First-principles data

Pt₃TeSSe₄ in Cm, #8, at 1 GPa; r2SCAN+D3(BJ); volume: 20.8 Å³ per atom
Hf₃ZrO₈ in Amm2, #38; PET-OMAD-S+D3(BJ) (machine-learned potential); volume: 10.7 Å³ per atom
NaGe in Fd3̄m, #227; SevenNet-l3i5 (machine-learned potential); volume: 22.6 Å³ per atom
NiAu in R3̄m, #166; AM05; volume: 13.9 Å³ per atom
MgCd₂Zn₃Se₆ in P31m, #157, [11̄00] axis strained uniaxially by +2.4%; DFT (LDA); volume: 24.1 Å³ per atom
Ba₂ZnTeO₆ in Fm3̄m, #225; DFT-PBEsol; volume: 13.5 Å³ per atom
MgSn₂ZnO₄ in Pmmm, #47; MACE-MPA-0 (machine-learned potential); volume: 13.7 Å³ per atom
Ba₂TiPbO₆ in Amm2, #38; DFT-PBE; volume: 15.1 Å³ per atom